{"compound": "Ga4AlAs2Sb3", "space_group": "Cm", "method": "B3LYP", "computed band gap [eV]": 0.81}
{"compound": "Mg2HgI4", "space_group": "R-3m", "method": "DD-r2SCANH", "computed band gap [eV]": 4.34}
{"compound": "SrPt2Zn3", "space_group": "P6/mmm", "system": "[11-20], [1-100] shear strain component = +3.38%", "method": "r2SCAN+SOC", "computed band gap [eV]": 0.00}
{"compound": "Ga6P3SbAs2", "space_group": "Cm", "method": "HSE06 hybrid DFT", "computed band gap [eV]": 0.99}
{"compound": "K3Ag3As2", "space_group": "R-3m", "method": "r2SCAN meta-GGA", "computed band gap [eV]": 1.39}
{"compound": "ordered KNa0.5Li0.5ZnO2", "space_group": "Cm", "system": "cell parameters taken from Rb2NaLiZn2O4", "method": "HSE06 hybrid DFT", "computed band gap [eV]": 3.05}
{"compound": "BaBi2O4", "space_group": "C2/m", "system": "at p = 1.5 GPa", "method": "optB88-vdW", "computed band gap [eV]": 2.65}
{"compound": "BN", "space_group": "Fmm2", "system": "[100], [010] shear strain component = +4.5%", "experiment": "unstrained BN (hexagonal, P63/mmc): band gap 5.97 eV (bulk)", "method": "DFT-LDA", "computed band gap [eV]": 3.14}
{"compound": "LiAgCdSiSe3Te", "space_group": "P1", "method": "HSE06 hybrid DFT", "computed band gap [eV]": 1.81}
{"compound": "NaPbIrH6", "space_group": "P3m1", "method": "HSE06 hybrid DFT", "computed band gap [eV]": 2.95}
{"compound": "MgAuAl", "space_group": "F-43m", "method": "SCAN", "computed band gap [eV]": 0.00}
{"compound": "ZrTiSi", "space_group": "P4/nmm", "method": "r2SCAN-L", "computed band gap [eV]": 0.00}